Simulation summary

formula	case	theory	remark	result
amorphous Si36N22C28H54 (SiCN:H, [H] = 39 at.%)	reaction Si-N + NH3 → Si-NH2 + H-N of one molecule with one Si-N bond, bond with the minimum transition-state energy among those sampled	r2SCAN+rVV10	barely checked against measurements; the glass is a bond-switching model; probably about 0.2 eV too low, to judge by coupled cluster on molecules	activation energy Ea from the lowest-energy pre-reaction state at the bond 1.16 eV
α-cristobalite SiO2(101) with 4.9 single silanols per nm²	etch step (*O)3SiBr + HCl(g) → (*O)3SiCl + HBr(g) (HCl replacing Br), 1.63 nm² cell	r2SCAN+rVV10	this method missed its lab check on barriers	E(TS) − E(adsorbed reactants) 1.98 eV; relative TS energy (separated reactants = 0) 1.52 eV; Ea,rev (from adsorbed products) 1.88 eV
amorphous InGaZnO4 with 6.9×10¹⁴ OH/cm²	reaction O-SnMe(NMe2)2* + H2O → O-SnMe(NMe2)(OH)* + HNMe2 (co-reactant's ligand exchange; following O-H* + SnMe(NMe2)3 → O-SnMe(NMe2)2* + HNMe2; the grafted Sn is bonded to two O of the surface), A = 1.16 nm² per surface cell	RPBE//r2SCAN+rVV10	r2SCAN+rVV10 missed its lab check on barriers; a higher saddle may lie on the way; one patch of a glass that a learned potential made	surface reaction barrier from the adsorbed reactant, E_act 0.41 eV; saddle-point energy relative to the separated reactants 0.03 eV; Ea,rev (from adsorbed products) 0.54 eV; overall kinetic barrier for reaction and desorption (largest cumulative climb between any state and a later one) 0.41 eV
amorphous HfO2 with 6.7 OH per nm²	reaction APTES → Si(OEt)2(C3H8N)* + OEt* (with further changes of bonds; APTES = (3-aminopropyl)triethoxysilane), 1.19 nm² cell	r2SCAN+rVV10	this method missed its lab check on barriers; a lower path may exist; one patch of a glass that a learned potential made	ETS − EIS, with the adsorbed state as initial state (IS) 0.83 eV; ETS − E(separated reactants) -1.26 eV
GaN(0001) with co-adsorbed H on surrounding sites	reaction NH2* + H* → NH3(g) (recombinative desorption) at two neighbouring top atoms (In-NH2 and Ga-H), θ(H) = 3/4, in-plane cell area 1.05 nm²	rev-vdW-DF2//r2SCAN+rVV10	r2SCAN+rVV10 missed its lab check on barriers; the surface rearranged as it relaxed	activation energy 1.83 eV; Ea,rev (from adsorbed products) 1.74 eV; overall kinetic barrier for reaction and desorption (largest cumulative climb between any state and a later one) 1.83 eV
clean TiN(100)	reaction Hf(NMe2)4 → Hf(NMe2)3* + NMe2* (Hf(NMe2)4 = tetrakis(dimethylamido)hafnium), A = 1.16 nm² per cell	RPBE//r2SCAN+rVV10	r2SCAN+rVV10 missed its lab check on barriers; crowded by its periodic images	ETS − EIS, with the adsorbed state as initial state (IS) 1.39 eV; ETS − E(separated reactants) 2.07 eV
amorphous Si3N4 with surface densities of 4.3 NH2 and 4.3 NH per nm²	reaction N-H* + MoOF4 → N-MoOF3* + HF, A = 1.16 nm² per cell	rev-vdW-DF2//r2SCAN+rVV10	r2SCAN+rVV10 missed its lab check on barriers; an electron probably moves on adsorption; its edge-sharing tetrahedra may be unusually reactive; one patch of a glass that a learned potential made; the slab has a lower form	ETS − EIS, with the adsorbed state as initial state (IS) 0.75 eV
clean (111) surface of Rh	reaction MoO2Cl* → MoO2* + Cl* (further dissociation; following MoO2Cl2 → MoO2Cl* + Cl*; the grafted Mo is bonded to three Rh of the surface), A = 0.99 nm² per surface cell	rev-vdW-DF2//r2SCAN+rVV10	not checked against measurements; its electronic state is in doubt; r2SCAN+rVV10's magnetism here may be an artefact	activation energy 0.52 eV; Ea,rev 0.05 eV
Cl-terminated Si0.5Ge0.5(001)-(2×1), pseudomorphically strained to Si (−2.0%)	reaction H2(g) + Cl* → H* + HCl(g) (exchange with a surface group; the two bonds swap partners) at a surface Si atom, A = 2.36 nm² per surface cell	ωB97M-V//r2SCAN+rVV10 with a CCSD(T) cluster correction	not checked against measurements; one random arrangement of the alloy	surface reaction barrier from the adsorbed reactant, E_act 2.15 eV; saddle-point energy relative to the separated reactants 2.11 eV; Ea,rev (from adsorbed products) 1.59 eV
clean (010)-oriented α-MoO3 slab	ligand transfer O* + Hacac → O-H* + acac*, which hands acac to a top Mo atom (originally bonded to 6 O), surface area of 1.29 nm² per cell	rev-vdW-DF2//r2SCAN+rVV10	not checked against measurements; the slab may be too thin	forward activation barrier starting from the adsorbed reactant 1.08 eV; transition-state energy vs. reactants at infinite separation 0.76 eV; reverse reaction barrier 0.53 eV; effective activation energy Ea,eff (largest uphill climb from any state to a later one) 1.08 eV
otherwise H-terminated Ge(001)-(2×1)	reaction CH3* + H* → CH4(g) (recombinative desorption) at the two atoms of one dimer (Ge-CH3 and Ge-H), A = 2.56 nm² per surface cell	RPBE//r2SCAN+rVV10	r2SCAN+rVV10 missed its lab check on barriers	activation energy 2.20 eV; Ea,rev (from adsorbed products) 1.75 eV
Ru(0001) (clean surface)	reaction H2 → H* + H*, A = 1.01 nm² per cell	optB88-vdW//r2SCAN+rVV10	r2SCAN+rVV10 missed its lab check on barriers; the adsorbed molecule has a nearly broken bond	ETS − EIS, with the adsorbed state as initial state (IS) 0.04 eV
Si(100)-(2×1), with one H on each dimer atom	reaction Si-H* + SiH2(NEt2)2 → Si-SiH2(NEt2)* + HNEt2 (ligand exchange on a hydrogen-ended surface), 1.18 nm² cell	ωB97M-V//r2SCAN+rVV10	not checked against measurements; a higher saddle may lie on the way; a lower path may exist; crowded by its periodic images; the saddle covers only part of the step; the saddle may be that of another motion	surface reaction barrier from the adsorbed reactant, E_act 1.10 eV; saddle-point energy relative to the separated reactants 0.32 eV; overall kinetic barrier for reaction and desorption (largest cumulative climb between any state and a later one) 1.10 eV
otherwise H-capped (000-1) surface of the 4H polytype of SiC	reaction SiH2Cl* + H* → SiH2* + HCl(g) (elimination from an adsorbed fragment; the group's Cl leaves with the other site's H, and its Si atom bonds to that site) at two neighbouring top atoms (C-SiH2Cl and C-H), in-plane supercell area of 0.98 nm²	RPBE//r2SCAN+rVV10	not checked against measurements	activation energy 2.69 eV; activation barrier for the reverse reaction, starting from the adsorbed products 0.35 eV
amorphous-phase Al3O3N	reaction Al-O + H2O → Al-OH + H-O of one molecule with one Al-O bond, single bond of length 1.85 Å chosen for a low saddle-point energy, nearest neighbours 4 O and 1 N for the attacked Al and 3 Al for the leaving O, angles to the bond at the latter 132° and 139°	rev-vdW-DF2 on r2SCAN+rVV10 geometries	barely checked against measurements; a learned potential made the glass; other bonds change too; probably about 0.2 eV too low, to judge by coupled cluster on molecules; the search is unsure in glasses with a metal; includes the molecule's move from another atom, where it may react more easily; a higher saddle may lie on the way	activation energy Ea from the lowest-energy pre-reaction state at the bond 0.19 eV
w-CoO(0001) with a bridging OH density of 5.7 × 10¹⁴ cm⁻² (Co native oxide model)	reaction O-H* + RuCp2 → O-Ru(C5H5)* + CpH (RuCp2 = bis(cyclopentadienyl)ruthenium), A = 1.40 nm² per cell	optB88-vdW//r2SCAN+rVV10	r2SCAN+rVV10 missed its lab check on barriers; this method nearly closes the oxide's gap	ETS − EIS, with the adsorbed state as initial state (IS) 1.59 eV; ETS − E(separated reactants) 0.82 eV
amorphous WO3, OH coverage 4.1 nm⁻² (native WOx model)	reaction O-H* + Ru(cymene)(chd) → O-Ru(chd)(cymene·H)* (Ru(cymene)(chd) = (1,3-cyclohexadiene)(p-cymene)ruthenium), A = 1.46 nm² per cell	rev-vdW-DF2//r2SCAN+rVV10	r2SCAN+rVV10 missed its lab check on barriers; a lower path may exist; an electron probably moves on adsorption; one patch of a glass that a learned potential made; the adsorbed molecule is an ion	ETS − EIS, with the adsorbed state as initial state (IS) 1.85 eV
GaN(10-10) with coadsorbed OH (one on each surface Ga) and H (one on each surface N)	etch step *Ga + *OH + HCl(g) + H2O(g) → *Ga-Cl + H2O(g) + H2O(g) (HCl turning OH into H2O, with H2O as the proton's relay), simulation cell of 0.99 nm²	r2SCAN+rVV10	not checked against measurements	activation barrier (from an intermediate) 0.29 eV; relative TS energy (separated reactants = 0) -1.07 eV; Ea,rev (from adsorbed products) 0.45 eV; overall barrier height (greatest energy of any state above any preceding one, desorption steps included) 0.95 eV
clean 2×1 Si(001) with all top-layer sites occupied by germanium	reaction C (adatom) + Ge (top layer) → C (top layer) + Ge (adatom) (an adatom's exchange into the top layer), A = 2.36 nm² per surface cell	RPBE//r2SCAN+rVV10	not checked against measurements	activation energy 0.83 eV; Ea,rev 2.02 eV
Mo(110) (clean surface)	reaction Si(nBu)(OH)3 → C4H11O3Si* + H* (by O-H scission; Si(nBu)(OH)3 = butyltrihydroxysilane), A = 1.12 nm² per cell	r2SCAN+rVV10	this method missed its lab check on barriers	ETS − EIS, with the adsorbed state as initial state (IS) 0.45 eV; ETS − E(separated reactants) -1.57 eV